Ca3Ti2O7(100) [Cmc21]/CaTiO3(010) [Pnma] by r2SCAN+rVV10 -> ideal work of separation 2.99 J/m^2, minimum interfacial distance 1.94 Å, interface dipole potential -2.45 eV
Zr(0001) [P63/mmc]/Li2O(111) [Fm-3m] by r2SCAN+rVV10 (remark: this method failed a lab check: work of separation) -> ideal work of separation 0.900 J/m^2
MoS2 on BiClTe by r2SCAN+rVV10 -> interlayer binding energy per unit area 14.0 meV/Å^2, interlayer separation 3.57 Å, interface dipole energy 0.0708 eV
Cu6Sn5(110) [C2/c]/LiH(100) [Fm-3m] by r2SCAN+rVV10 -> minimum interfacial distance 1.63 Å, interface dipole potential 0.969 eV
P63/mmc Cd(0001) on Fm-3m PoO2(111) by r2SCAN+rVV10 -> minimum interfacial distance 2.41 Å, interface dipole potential -0.414 eV
Sc(0001) on YF3(010) (β-YF3 structure) by r2SCAN+rVV10 -> interface spacing 1.14 Å
TaSi2(0001) [P6422]/PtSi(101) [Pnma] by r2SCAN+rVV10 -> ideal work of separation 3.55 J/m^2, minimum interfacial distance 2.37 Å, work function difference (film minus the substrate) -0.823 eV
Pb(111)–ML PtS2 interface by r2SCAN+rVV10 with HSE06 band edges (remark: this method failed a lab check: a barrier's change between two contacts, against spectra) -> n-type SBH 0.790 eV, p-type SBH 1.86 eV
MoO2(100) [P42/mnm]/LiB3O5(100) [Pna21] by r2SCAN+rVV10 -> minimum interfacial distance 1.48 Å, interface dipole potential 2.27 eV
BaO6Te2 (space group Cmcm) by r2SCAN -> net magnetic moment μ 0.00 Bohr magnetons per atom
MnNi2 (space group I41/amd) by r2SCAN (remark: the magnetic order is undecided) -> maximum local moment m_max 3.56 Bohr magnetons, μ_0M_s 1.65 T, abs((N_↑ − N_↓)/(N_↑ + N_↓)) at EF 35 %, energy by which FM order is favored over the best competing order 2 meV per magnetic atom
GeNbTe6 (space group C2/m) by r2SCAN -> E_form -0.23 eV atom⁻¹
Al(111) [Fm-3m] contact on Sn2S3(001) [Pnma] by r2SCAN+rVV10 with HSE06 band edges (remark: this method failed a lab check: a barrier's change between two metals on one substrate) -> n-type SBH 0.873 eV, p-type SBH 0.350 eV
InGaAs2(110)–Ta interface by r2SCAN -> specific interface energy γi 0.187 J/m^2
P42/nmc HfO2(001) on F-43m CdSe(110), fit 2 by r2SCAN+rVV10 with HSE06 band edges -> valence band lineup (film measured from the substrate) -2.55 eV, conduction band lineup (film measured from the substrate) 2.37 eV
MgSe(100) [Fm-3m]/SiGe(110) [F-43m], lattice match 2 by r2SCAN+rVV10 -> ideal work of separation 0.475 J/m^2, minimum interfacial distance 2.43 Å, interface dipole potential -1.26 eV
PdCu3(100) [Pm-3m]/BaSrTi2O6(110) [I4mm] [perovskite (100)] by r2SCAN+rVV10 (remark: this method failed a lab check: work of separation) -> ideal work of separation 1.41 J/m^2
MoP(10-10) [P-6m2] contact on Sb2Se3(100) [Pnma] by r2SCAN+rVV10 with HSE06 band edges (remark: this method failed a lab check: a barrier's change between two metals on one substrate) -> n-type SBH 0.314 eV, p-type SBH 1.03 eV
LuN(100) [Fm-3m] grown on Sr3GeO(010) [Pnma] by r2SCAN+rVV10 with HSE06 band edges -> valence band lineup (film measured from the substrate) -0.767 eV, conduction band lineup (film measured from the substrate) -0.361 eV
Na(100) [Im-3m]/PdHg(111) [P4/mmm], lattice match 4 by r2SCAN+rVV10 -> ideal work of separation 1.62 J/m^2, minimum interfacial distance 2.82 Å, work function difference (film minus the substrate) -1.88 eV
RbDyS2(10-14) [R-3m]/CaCd2As2(10-11) [P-3m1] by r2SCAN+rVV10 -> ideal work of separation 0.675 J/m^2, minimum interfacial distance 2.59 Å, interface dipole potential -0.834 eV
monolayer GeS on PdTe2 by r2SCAN+rVV10 with HSE06 band edges (remark: this method failed a lab check: a barrier's change between two contacts, against spectra) -> n-type SBH 1.40 eV, p-type SBH 1.00 eV
ThGe(100) [Fm-3m]/Ru(0001) [P63/mmc], lattice match 3 by r2SCAN+rVV10 -> ideal work of separation 3.54 J/m^2, minimum interfacial distance 2.47 Å, work function difference (film minus the substrate) -1.21 eV
BN(0001) [P63/mmc]/Al4CO4(110) [Cmc21] by r2SCAN+rVV10 -> ideal work of separation 0.395 J/m^2, minimum interfacial distance 1.53 Å, interface dipole potential 0.317 eV